InCoIrSc [F-43m, cubic], neutral In on the Sc site (In(Sc)), 32-atom host supercell
functional: hybrid DFT (HSE06)
near-Fermi-level density of states (DOS, window half-width ≈ 0.4 eV): 0.277 states/eV per atom

A7 elemental antimony, substitutional Sc impurity (Sc(Sb)), doped with 1.85% scandium
functional: r²SCAN+SOC
remark: doubtful: the k-mesh, or the interpolation on it, may be too coarse
near-Fermi-level density of states (DOS, window half-width ≈ 0.4 eV): 0.170 states/eV per atom

Zn₂Ag₃Mg₃ [P-1, triclinic]
functional: SOGGA11
near-Fermi-level density of states (DOS, window half-width ≈ 0.4 eV): 0.264 states/eV per atom

dimagnesium silicate [Cmc2₁, orthorhombic], substitutional Nb impurity at the Si site (Nb(Si)), site fraction 1/6
functional: hybrid DFT (HSE06)
remark: doubtful
highest spin magnetic moment among all atomic sites: 0.470 μ_B

Ni₂Ce [Fd-3m, cubic]
functional: DFT (PBEsol)
lattice parameter along the a axis: 7.062 Å
observed: a = 7.19 Å (Cu2Mg type (C15))

Ga₅PAs₃Sb [R3m, rhombohedral], (11-20) face, film thickness 8.1 Å
functional: hybrid DFT (HSE06)
computed minimum direct band gap: 1.932 eV

SnNi₂La₂ [P4/mbm, tetragonal], neutral vacancy on the La sublattice (V(La)), 30-atom host supercell, chemical potentials taken from the elemental phases
functional: DFT-LDA
remark: doubtful: it includes the strain energy of another functional's geometry
ΔEf: 3.93 eV

GaKSe₂ [C2/c, monoclinic], (001) face, film thickness 5.4 Å
functional: optB88-vdW
computed minimum direct band gap: 2.679 eV

YBaBSe₄ [P2₁/m, monoclinic], substitutional I impurity at the Se site (I(Se)) (site 1 of 3), site fraction 1/16
functional: hybrid DFT (HSE06)
energy of substitution: 1.03 eV

SnHf₃Se₆Te₂, substitutional As impurity at the Te site (As(Te)) (next to 3 Hf) in a sheet, site fraction 1/6
functional: hybrid DFT (HSE06)
near-Fermi-level density of states (DOS, window half-width ≈ 0.4 eV): 0.139 states/eV per atom

Ga₄Au₃IrLa₂ [P-4m2, tetragonal], neutral Au on the Ga site (Au(Ga)) (site 2 of 3), 30-atom host supercell
functional: DFT (PBEsol)
near-Fermi-level density of states (DOS, window half-width ≈ 0.4 eV): 0.582 states/eV per atom

GaInHf₆N [F-43m, cubic]
functional: hybrid DFT (HSE06)
remark: doubtful: it includes the strain energy of another functional's geometry
ΔE_mix vs. Fm-3m Hf₆In₂N and Fm-3m Hf₆Ga₂N: 7.755 meV per atom